DFT results

PBEsol+D3(BJ) gives a (1 1 0) slab of B1 cesium chloride (d_slab = 4.9 Å) (remark: doubtful: it includes the strain energy of another functional's geometry) a surface energy per unit area of 0.3 J/m^2.

PET-MAD-S 1.6+D3(BJ) (machine-learned potential) gives the (001) surface of rock-salt ScN (Fm-3m) (15.8 Å film) a surface energy per unit area of 1.8 J/m^2.

PBEsol+D3 gives a (0 0 1) slab of lithium aluminate (LiAlO2) (P4_12_12, No. 92) (d_slab = 4.7 Å) (remark: doubtful: it includes the strain energy of another functional's geometry) a surface energy per unit area of 2.1 J/m^2.

PET-OMat-S (machine-learned potential) predicts that a (11-20) slab of Al4P2AsSb (R3m, No. 160) (d_slab = 10.1 Å) has a surface energy per unit area of 0.6 J/m^2.

PET-OMat-S (machine-learned potential) gives a (1 0 0) slab of TiZrSi2 (Pmn2_1, No. 31) (d_slab = 3.7 Å) a surface energy per unit area of 1.8 J/m^2.

DFT (PBEsol) gives a (0 1 0) slab of SnPb2Se2Te (Imm2, No. 44) (d_slab = 12.4 Å) a surface energy per unit area of 0.2 J/m^2.

DFT (PBEsol) predicts that a (1 1 0) slab of zinc blende indium phosphide (F-43m, No. 216) (d_slab = 12.5 Å) has a surface energy per unit area of 0.7 J/m^2. In the lab, it shows a surface energy of 0.86 J/m² ((110) face, fracture surface energy).

DFT (PBE) gives a (1 0 0) slab of SnNiCu2 (Ama2, No. 40) (d_slab = 4.3 Å) a surface energy per unit area of 1.0 J/m^2.

PET-OMat-S (machine-learned potential) gives the (010) surface of VMoGe4 (P21/m) (5.2 Å film) a surface energy per unit area of 1.5 J/m^2.

LAK predicts that a (0 0 1) slab of B1 lithium chloride (d_slab = 7.7 Å) (remark: doubtful: it includes the strain energy of another functional's geometry) has a surface energy per unit area of 0.2 J/m^2.

DFT (PBE) predicts that the (001) surface of ZrTiO4 (P21) (10.3 Å film) has a surface energy per unit area of 2.1 J/m^2.

DFT (r2SCAN) gives a (1 1 0) slab of beta-lithium aluminide (d_slab = 8.9 Å) (remark: doubtful: it includes the strain energy of another functional's geometry) a surface energy per unit area of 0.8 J/m^2.

PET-OMat-S (machine-learned potential) gives the (100) surface of Ti2Mo2CN (I-4m2) (4.2 Å film) a surface energy per unit area of 1.8 J/m^2.

DFT (PBE) predicts that the (11-20) surface of TlSbTe2 (R-3m) (11.2 Å film) has a surface energy per unit area of 0.3 J/m^2.

DFT (r2SCAN) predicts that a (10-10) slab of Zr2HfN3 (P-3m1, No. 164) (d_slab = 11.2 Å) (remark: doubtful: it includes the strain energy of another functional's geometry) has a surface energy per unit area of 2.5 J/m^2.

MACE-MPA-0 (machine-learned potential) predicts that a (0 1 0) slab of CuCoSi2 (Pmn2_1, No. 31) (d_slab = 15.5 Å) has a surface energy per unit area of 1.7 J/m^2.